DFT results

beta-magnesium arsenide (P-3m1, no. 164)
functional: an independent-particle absorption spectrum (r²SCAN, shifted to HSE06's gap)
ion-clamped dielectric constant within the independent-particle approximation (IPA): 9.10
static birefringence Δn (IPA): 0.131
independent-particle refractive index in the long-wavelength limit: 3.02
polarization-dependent absorption edge shift: 0.49 eV
calculated absorption onset offset E_onset − Eg: 0.58 eV

alpha-cristobalite gallium phosphate
functional: r²SCAN+rVV10
magnetic moment: 0.00 μB/atom

LiAl(SO4)2 (C2/m)
functional: HSE06
calculated minimum vertical gap between the valence and conduction bands: 8.19 eV

RbBiO3 (Pm-3m)
functional: linear response in PBEsol
electron-phonon coupling parameter λel-ph: 1.15

Li2PrIBr2 (R3m, no. 160)
functional: r²SCAN+rVV10
volume: 24.6 Å^3/atom

Na5Zr2F13 (C2/m)
functional: HSE06
calculated band gap: 8.59 eV

HgZnCl4 (P-42c)
functional: r²SCAN with spin-orbit coupling
valence-band-edge spin splitting calculated with r²SCAN: 0.000 meV
Rashba parameter at the VBM (r2SCAN): 0.01 eV Å
CBM spin splitting (r2SCAN): 0.000 meV
Rashba parameter at the conduction band minimum (r2SCAN): 0.00 eV Å
valley splitting at the valence band maximum (r2SCAN): 0.000 meV

HgIn (R-3m)
functional: r²SCAN with the coupling to phonons
r2SCAN Sommerfeld coefficient: 4.68 mJ/(mol K²)